First-principles data

Crystal & System & Functional & Remark & Result \\
\hline
amorphous InGaZnO$_4$ quenched at 3 K/ps & Ga atom (bonded to 4 O; to 5 O without the defect; 3.85 Å from the defect) at an O vacancy (charge +2; the missing O was bonded to 1 In and 2 Ga; nearest metals Ga at 2.2 Å, In at 2.5 Å, Ga at 2.7 Å, Ga at 3.2 Å and In at 3.7 Å) & DFT-r2SCAN & not checked against measurements; a learned potential made the glass; includes a lasting rearrangement of the glass; without the cell's charged background, about 0.2 eV higher per unit of positive charge; with the core hole its sign may differ & initial-state contribution to the Ga 1s binding energy shift from the average over Ga atoms in the defect-free film 0.50 eV; change in the atom's initial-state Ga 1s binding energy on introducing the defect 0.18 eV \\
amorphous oxide with a metal composition of In:Ga:Zn = 1:3:2 & Ga atom (bonded to 4 O; 3.13 Å from the defect) at interstitial H (charge -1; as a hydroxyl; nearest metals Ga at 2.4 Å, Zn at 2.6 Å, In at 3.0 Å, Ga at 3.1 Å and Zn at 3.3 Å) & DFT-r2SCAN & not checked against measurements; a learned potential made the glass; metals trap two of the electrons, and in HSE06 such forms are almost never as stable as charge +1; includes a lasting rearrangement of the glass; without the cell's charged background, about 0.2 eV higher per unit of positive charge; with the core hole its sign may differ & initial-state contribution to the Ga 1s binding energy shift from the average over Ga atoms in the defect-free film 0.07 eV; change in the atom's initial-state Ga 1s binding energy on introducing the defect 0.32 eV \\
amorphous Ga2O3 & Ga atom (bonded to 5 O; 2.99 Å from the defect) at interstitial H (charge -1; as H on metal; nearest metals Ga at 1.6 Å, Ga at 1.9 Å, Ga at 2.8 Å, Ga at 2.9 Å and Ga at 2.9 Å) & DFT-r2SCAN & not checked against measurements; a learned potential made the glass; usually not the lowest form at this charge; without the cell's charged background, about 0.2 eV higher per unit of positive charge; with the core hole its sign may differ & initial-state contribution to the Ga 1s binding energy shift from the average over Ga atoms in the defect-free film -0.21 eV; change in the atom's initial-state Ga 1s binding energy on introducing the defect 0.07 eV \\
amorphous oxide with a metal composition of In:Ga:Zn = 2:1:1 & Ga atom (bonded to 4 O; 2.93 Å from the defect) at interstitial H (charge -1; as H on metal; nearest metals Ga at 1.6 Å, In at 2.1 Å, Ga at 2.9 Å, Ga at 3.3 Å and Ga at 3.7 Å) & DFT-r2SCAN & not checked against measurements; a learned potential made the glass; usually not the lowest form at this charge; includes a lasting rearrangement of the glass; without the cell's charged background, about 0.2 eV higher per unit of positive charge; with the core hole its sign may differ & initial-state contribution to the Ga 1s binding energy shift from the average over Ga atoms in the defect-free film 0.23 eV; change in the atom's initial-state Ga 1s binding energy on introducing the defect 0.02 eV \\
amorphous In-Ga-O with In:Ga = 1:1 & Ga atom (bonded to 4 O; 3.40 Å from the defect) at an O vacancy (charge 0; the missing O was bonded to 3 In; nearest metals In at 1.7 Å, In at 1.9 Å, In at 2.6 Å, Ga at 3.4 Å and Ga at 3.5 Å) & DFT-r2SCAN & not checked against measurements; a learned potential made the glass; with the core hole its sign may differ & initial-state contribution to the Ga 1s binding energy shift from the average over Ga atoms in the defect-free film 0.14 eV; change in the atom's initial-state Ga 1s binding energy on introducing the defect 0.12 eV \\
amorphous oxide with a metal composition of In:Ga:Zn = 4:2:3 & Ga atom (bonded to 4 O; 3.74 Å from the defect) at interstitial H (charge -1; as a hydroxyl; nearest metals Zn at 2.6 Å, In at 2.6 Å, In at 2.7 Å, Ga at 2.8 Å and Ga at 3.1 Å) & DFT-r2SCAN & not checked against measurements; a learned potential made the glass; it may ionize in a larger cell; metals trap two of the electrons, and in HSE06 such forms are almost never as stable as charge +1; without the cell's charged background, about 0.2 eV higher per unit of positive charge; with the core hole its sign may differ & initial-state contribution to the Ga 1s binding energy shift from the average over Ga atoms in the defect-free film 0.17 eV; change in the atom's initial-state Ga 1s binding energy on introducing the defect -0.04 eV \\
amorphous Ga-Zn-O with Ga:Zn = 5:1 & Ga atom (bonded to 4 O; 3.25 Å from the defect) at an O vacancy holding one H (charge -1; as H on metal; the missing O was bonded to 2 Ga and 1 Zn; nearest metals Ga at 1.2 Å, Ga at 1.8 Å, Zn at 2.5 Å, Ga at 3.3 Å and Ga at 3.3 Å) & DFT-r2SCAN & not checked against measurements; a learned potential made the glass; metals trap two of the electrons, and in HSE06 such forms are almost never as stable as charge +1; without the cell's charged background, about 0.2 eV higher per unit of positive charge; with the core hole its sign may differ & initial-state contribution to the Ga 1s binding energy shift from the average over Ga atoms in the defect-free film -0.08 eV; change in the atom's initial-state Ga 1s binding energy on introducing the defect -0.21 eV \\
amorphous In-Ga-O with In:Ga = 1:2 & Ga atom (bonded to 4 O; to 5 O without the defect; 2.21 Å from the defect) at an O vacancy holding one H (charge +1; as H on metal; the missing O was bonded to 2 In and 2 Ga; nearest metals Ga at 1.8 Å, Ga at 2.2 Å, In at 2.3 Å, In at 2.7 Å and Ga at 3.5 Å) & DFT-r2SCAN & not checked against measurements; a learned potential made the glass; includes a lasting rearrangement of the glass; without the cell's charged background, about 0.2 eV higher per unit of positive charge; with the core hole its sign may differ & initial-state contribution to the Ga 1s binding energy shift from the average over Ga atoms in the defect-free film -0.29 eV; change in the atom's initial-state Ga 1s binding energy on introducing the defect -0.05 eV \\
amorphous oxide with a metal composition of In:Ga:Zn = 2:1:2 & Ga atom (bonded to 5 O; 3.52 Å from the defect) at an O vacancy holding one H (charge -1; as H on metal; the missing O was bonded to 1 In, 1 Ga and 1 Zn; nearest metals Ga at 1.9 Å, Zn at 1.9 Å, In at 2.2 Å, In at 3.5 Å and Ga at 3.5 Å) & DFT-r2SCAN & not checked against measurements; a learned potential made the glass; it may ionize in a larger cell; metals trap two of the electrons, and in HSE06 such forms are almost never as stable as charge +1; without the cell's charged background, about 0.2 eV higher per unit of positive charge; with the core hole its sign may differ & initial-state contribution to the Ga 1s binding energy shift from the average over Ga atoms in the defect-free film 0.11 eV; change in the atom's initial-state Ga 1s binding energy on introducing the defect -0.09 eV \\
amorphous In-Ga-O with In:Ga = 1:5 & Ga atom (bonded to 5 O; 3.69 Å from the defect) at an O vacancy holding one H (charge +1; as H on metal; the missing O was bonded to 3 Ga; nearest metals Ga at 2.0 Å, Ga at 2.2 Å, Ga at 2.7 Å, Ga at 3.0 Å and Ga at 3.3 Å) & DFT-r2SCAN & not checked against measurements; a learned potential made the glass; includes a lasting rearrangement of the glass; without the cell's charged background, about 0.2 eV higher per unit of positive charge; with the core hole its sign may differ & initial-state contribution to the Ga 1s binding energy shift from the average over Ga atoms in the defect-free film 0.13 eV; change in the atom's initial-state Ga 1s binding energy on introducing the defect 0.17 eV \\
amorphous In-Ga-O with In:Ga = 3:1 & Ga atom (neighbours O at 1.81, 1.81, 1.87 and 1.88 Å; nearest metal In at 2.98 Å), no defects, quench #2 & DFT-r2SCAN & not checked against measurements; a learned potential made the glass & initial-state contribution to the Ga 1s binding energy shift from the average over Ga atoms in the defect-free film -0.37 eV \\
amorphous oxide with a metal composition of In:Ga:Zn = 1:4:1 & Ga atom (bonded to 5 O; to 6 O without the defect; 2.36 Å from the defect) at interstitial H (charge -1; as a hydroxyl; nearest metals Ga at 2.4 Å, Ga at 2.5 Å, Ga at 2.9 Å, In at 3.1 Å and Ga at 3.3 Å) & DFT-r2SCAN & not checked against measurements; a learned potential made the glass; metals trap two of the electrons, and in HSE06 such forms are almost never as stable as charge +1; without the cell's charged background, about 0.2 eV higher per unit of positive charge; with the core hole its sign may differ & initial-state contribution to the Ga 1s binding energy shift from the average over Ga atoms in the defect-free film -0.55 eV; change in the atom's initial-state Ga 1s binding energy on introducing the defect -0.32 eV \\
amorphous Ga-Zn-O with Ga:Zn = 1:2 & Ga atom (bonded to 5 O; to 4 O without the defect; 3.92 Å from the defect) at interstitial H (charge -1; as H on metal; nearest metals Zn at 1.6 Å, Zn at 1.6 Å, Zn at 2.6 Å, Zn at 2.8 Å and Zn at 3.5 Å) & DFT-r2SCAN & not checked against measurements; a learned potential made the glass; usually not the lowest form at this charge; includes a lasting rearrangement of the glass; without the cell's charged background, about 0.2 eV higher per unit of positive charge; with the core hole its sign may differ & initial-state contribution to the Ga 1s binding energy shift from the average over Ga atoms in the defect-free film 0.16 eV; change in the atom's initial-state Ga 1s binding energy on introducing the defect -0.03 eV \\
amorphous oxide with a metal composition of In:Ga:Zn = 3:1:1 & Ga atom (bonded to 4 O; to 5 O without the defect; 2.96 Å from the defect) at interstitial H (charge +1; as a hydroxyl; nearest metals Ga at 2.4 Å, Zn at 2.7 Å, Zn at 2.8 Å, Zn at 2.9 Å and Ga at 3.0 Å) & DFT-r2SCAN & not checked against measurements; a learned potential made the glass; without the cell's charged background, about 0.2 eV higher per unit of positive charge; with the core hole its sign may differ & initial-state contribution to the Ga 1s binding energy shift from the average over Ga atoms in the defect-free film 0.07 eV; change in the atom's initial-state Ga 1s binding energy on introducing the defect 0.05 eV \\
amorphous oxide with a metal composition of In:Ga:Zn = 1:2:1 & Ga atom (with a share of the trapped electrons; neighbours O at 1.83, 1.90 and 1.91 Å; nearest metal In at 2.64 Å; 2.0 Å from the defect) at an O vacancy (charge 0; the missing O was bonded to 3 In and 1 Ga; nearest metals In at 1.3 Å, Ga at 2.0 Å, In at 2.4 Å, In at 2.5 Å and Zn at 3.1 Å) & DFT-r2SCAN & not checked against measurements; a learned potential made the glass; with the core hole its sign may differ & initial-state contribution to the Ga 1s binding energy shift from the average over Ga atoms in the defect-free film 0.42 eV; change in the atom's initial-state Ga 1s binding energy on introducing the defect 0.20 eV \\